Calculated properties

| Formula | Symmetry | System | Theory | Result |
|---|---|---|---|---|
| V4Cr | R-3m | - | DFT-PBEsol | average DOS within approximately ±0.2 eV of the Fermi level 1.407 states/eV per atom |
| IrPd2AgO6 | R3 | on the lattice of IrNi2AgO6 | DFT-HSE06 | average DOS within approximately ±0.2 eV of the Fermi level 0.198 states/eV per atom |
| Mo5Ta2Ti | I4/mmm, tetragonal | uniaxial strain ε = +1.6% along [110] | PBEsol+SOC | average DOS within approximately ±0.2 eV of the Fermi level 0.772 states/eV per atom |
| CaO3Tl | Pm-3m, cubic | - | DFT (LDA) | average DOS within approximately ±0.2 eV of the Fermi level 0.282 states/eV per atom |
| AsPtYb | P-62m, hexagonal | pressure: 6 GPa | LAK | average DOS within approximately ±0.2 eV of the Fermi level 0.308 states/eV per atom |
| MgNi2Al | P4/mmm | - | DFT (LDA) | average DOS within approximately ±0.2 eV of the Fermi level 0.486 states/eV per atom; mean Fermi velocity ⟨v_F⟩ 5.082 10⁵ m/s; polycrystalline shear modulus in the Voigt-Reuss-Hill approximation 61.67 GPa; modulus of elasticity (Hill average) 160.4 GPa; elastic tensor component C11 183.9 GPa; elastic tensor component C12 106.9 GPa |
| As3Sc2Y | I4/mmm, tetragonal | - | DFT-HSE06 | average DOS within approximately ±0.2 eV of the Fermi level 0.068 states/eV per atom |
| CoFe2Zn | P4mm, tetragonal | - | BLYP | average DOS within approximately ±0.2 eV of the Fermi level 0.977 states/eV per atom; mean Fermi velocity ⟨v_F⟩ 1.923 10⁵ m/s; near-E_F spin polarization -51.48 %; maximum site-projected spin moment 2.443 Bohr magnetons |
| ordered In0.5Al0.5Ni | P4/mmm, tetragonal | - | WC | average DOS within approximately ±0.2 eV of the Fermi level 0.451 states/eV per atom; mean Fermi velocity ⟨v_F⟩ 6.349 10⁵ m/s |
| BaBiCaO6Sn | F-43m, cubic | - | DFT-PBEsol | average DOS within approximately ±0.2 eV of the Fermi level 0.108 states/eV per atom |
| CuSiS2Se | C2/m | - | rev-vdW-DF2 | average DOS within approximately ±0.2 eV of the Fermi level 0.581 states/eV per atom |
| RbSiTe2 | I4/mcm, tetragonal | - | MS1 | average DOS within approximately ±0.2 eV of the Fermi level 0.287 states/eV per atom |
| Al2CoCuRh2Ti2 | P-4m2, tetragonal | - | DFT-HSE06 | average DOS within approximately ±0.2 eV of the Fermi level 0.413 states/eV per atom; near-E_F spin polarization 29.77 %; maximum site-projected spin moment 1.705 Bohr magnetons |
| Pd5Pt | P-62m, hexagonal | - | BEEF-vdW | average DOS within approximately ±0.2 eV of the Fermi level 2.455 states/eV per atom |
| Bi3CsNa | Fmmm, orthorhombic | - | DFT-PBEsol | average DOS within approximately ±0.2 eV of the Fermi level 0.411 states/eV per atom |
| Al3MoRu2 | P4/mmm | on the lattice of Ti3MoRu2 | DFT-HSE06 | average DOS within approximately ±0.2 eV of the Fermi level 0.278 states/eV per atom |